Computed values

RPBE//r2SCAN+rVV10 gives the etch step *AuCl2 + *Cl → AuCl3(g) (the Au is an adatom, and takes Cl from the terrace) on Au(111) with a terrace Cl coverage of 5.2 nm⁻² (A = 1.16 nm² per surface cell) (remark: not checked against measurements; the saddle may be that of another motion) a barrier height of 0.57 eV, a reverse barrier from the adsorbed products of 0.37 eV and an overall energy barrier, desorption included (largest energy rise from any state to any later state) of 1.13 eV.
r2SCAN-D4//ωB97X-D3(BJ) predicts that the gas-phase silylation TiCpCl3 + SiH4 → Ti(SiH3)Cl3 + CpH (remark: not checked against measurements) has a ΔH‡(298 K) relative to separated reactants on the singlet surface of 244.2 kJ mol⁻¹.
LAK on r2SCAN geometries gives an O atom (bonded to 1 Ga and 2 Zn; 3.72 Å from the defect) at interstitial H (charge +1; as a hydroxyl; nearest metals In at 2.6 Å, In at 2.6 Å, Zn at 2.8 Å, Ga at 3.0 Å and Ga at 3.0 Å) in low-density a-InGaZnO4 (ρ = 5.53 g/cm³) (remark: such values missed their lab check; a learned potential made the glass) a ¹⁷O quadrupole coupling constant (C_Q) of 5.15 MHz.
RPBE on r2SCAN geometries predicts that Mo_i in amorphous NbN (initially placed in the largest voids and relaxed, averaged over sites) (remark: not checked against measurements; a learned potential made the glass; the glass settled further at some sites) has a solution energy relative to bulk Mo of 0.98 eV.
PBE0-D3(BJ) on r2SCAN+rVV10 geometries gives the reaction Si-O + H2 → Si-H + H-O of one molecule with one Si-O bond in methylated silica glass (SiCOH) with three Si atoms for every two methyl groups (simulation cell Si27C18O45H54) (at the bond with the lowest-energy activated complex found) (remark: barely checked against measurements; the glass is a bond-switching model; probably about 0.2 eV too low, to judge by coupled cluster on molecules) a transition-state energy above the molecule's lowest state beside the bond of 2.33 eV.
rev-vdW-DF2 gives an adlayer of EtCp on Ni-terminated δ-Ni2Si(100) (axes b < a < c) (lateral cell area: 1.57 nm²) (remark: lies above a mixture of thinner and denser layers in rev-vdW-DF2) a φ (coverage 3.2 nm⁻²) of 4.12 eV and a mean Bader charge per adsorbate at 3.2 per nm² of -0.35 e.
PBEsol + Boltzmann transport with a constant mean free path gives K2Hg7 (P-3m1) (r2SCAN structure) (remark: the same calculation in r2SCAN missed its lab check) an ordinary Hall coefficient R0 at 295 K in a weak field parallel to a (negative for electron-like carriers) of -1.83 ×10⁻¹⁰ m³/C, a low-field ordinary Hall coefficient RH at 295 K for B ∥ c of 3.16 ×10⁻¹⁰ m³/C and an ordinary RH at 295 K (low-field limit, directional average, negative if electron-like) of -0.164 ×10⁻¹⁰ m³/C.
RPBE//r2SCAN+rVV10 predicts that the reaction Ru(dmbd)(CO)3 → C9H9O3Ru* + H* (by C-H scission, on the surface's metal atoms; Ru(dmbd)(CO)3 = tricarbonyl(2,3-dimethylbutadiene)ruthenium) on Mo(110)-(2×1)-O (0.5 ML, threefold hollow sites) (slab cell with a surface area of 1.12 nm²) (remark: r2SCAN+rVV10 missed its lab check on barriers; includes a rearrangement of the surface) has an activation barrier relative to the adsorbed state of 2.07 eV.
DFT-r2SCAN gives N migration by the interstitial mechanism in Nb (Im-3m) (path: the lowest for long-range travel) (remark: an unconfirmed saddle; the same calculation in PBEsol missed its lab check) a pressure derivative of the migration barrier, dE_m/dP of 2.4 Å3, a biaxial strain sensitivity of the activation energy for migration, (110) plane, tension positive, signed minimum over orientations of -35 meV/%, a dE_m/dε for in-plane biaxial strain, (110) plane (ε > 0 in tension, max. over orientations) of 34 meV/%, a minimum strain derivative of the migration barrier over orientations, uniaxial stress along [100] (tensile strain positive) of -32 meV/% and a max. dE_m/dε over orientations (uniaxial stress ∥ [100], tensile ε > 0) of 41 meV/%.
optB88-vdW//rev-vdW-DF2 gives the reaction Al(CH3CH(CH2)CH3)(Cp)* → Al(Cp)* + CH3CH(CH2)CH3* on Al-terminated γ-TiAl(110) (remark: this method puts whole depositions too far uphill) a surface reaction energy ΔE, each adsorbate in its own cell of 0.01 eV.
DFT-r2SCAN predicts that indium-doped HfO2 in the polar Pca2_1 phase, In on 12.5% of cation sites with compensating V_O on 3.12% of O sites (stress-free, Hf28In4O62 SQS supercell, one configuration) (remark: not checked against measurements) has a mean optical dielectric constant of 4.62.
self-consistent HSE06 on r2SCAN+rVV10 geometries gives an MFM capacitor at V = 0 (film: Pca21 HfO2 (001), both electrodes: Pt (111)) (8 cation monolayers, single-domain state, abrupt contacts to face-centred cubic Pt strained onto the film, P defined relative to centrosymmetric cubic fluorite) (remark: not checked against measurements; the electrode is strained by up to 6.2%; an electrode reconstructed; a hybrid is unreliable in the metal) a through-thickness electric field in the film (positive along P, negative against it) of 1.1 MV/cm.
r2SCAN+rVV10 predicts that the reaction TiCl4 → TiCl3* + Cl* (dissociative adsorption) on bare W(110) (1.13 nm² cell) (remark: not checked against measurements) has an E(product, best site found) − E(separated reactants) of -3.79 eV.
PBEsol ΔSCF on r2SCAN geometries predicts that a Mo atom (bonded to 1 O at 2.16 Å and 8 Mo at 2.56 to 3.14 Å; in the electrode's outer plane) in a stack of Mo(110)/a-SiO2/Mo(110) stack with 1.8 extra O atoms per nm² (remark: atoms' shifts narrowly missed their lab check; one small model of the interface; the stack has a lower, rebuilt form) has a Mo 3d5/2 BE (vs. EF, calibrated to one measured line) of 227.96 eV, a Mo 3d chemical shift from the mean binding energy in the electrode interior of -0.16 eV, an initial-state Mo 3d CLS (vs. electrode interior average) of -0.02 eV and a final-state contribution to the Mo 3d core-level shift relative to the mean line inside the electrode of -0.14 eV.
LDA on r2SCAN+rVV10 geometries predicts that a free-standing (101) film of 3 cation layers cut from tetragonal (P42/nmc) Hf0.5Zr0.5O2 (indexed on a 3.6 × 3.6 × 5.2 Å cell, Hf and Zr in alternate planes, with 4 H2O taken up on each face per 45 Å² cell) (remark: not checked against measurements; it may have no barrier to the lower form; only metastable) has a ΔE vs. bulk m-phase (P21/c) and free H2O at 0 K of -226.3 meV per cation.
DFT-r2SCAN predicts that the H_i-Si_Zr complex in monoclinic ZrO2 (q = -1) (remark: such values missed their lab check) has an oxygen 1s initial-state core-level shift (CLS) in binding energy with respect to the pristine crystal, for the one atom with the lower value among 2 inequivalent types 2.0 Å from the center of the defect of 0.38 eV, an initial-state O 1s core-level binding energy shift relative to the pristine crystal for an atom 2.0 Å from the defect center (higher value of 2 inequivalent site types at that distance) of 0.44 eV, an initial-state O 1s BE shift vs. pristine bulk (one atom, 2.1 Å from defect center) of 0.45 eV, a mean O 1s BE shift vs. defect-free bulk in the initial-state approximation (2 atoms 2.5 Å from the defect centre, lower-valued of 2 groups at this distance) of -0.74 eV, an initial-state O 1s core-level binding energy shift relative to the pristine crystal for an atom 2.5 Å from the defect center (higher value of 2 inequivalent site types at that distance) of -0.63 eV and an initial-state O 1s BE shift vs. pristine bulk (one atom, 2.6 Å from defect center) of -0.72 eV.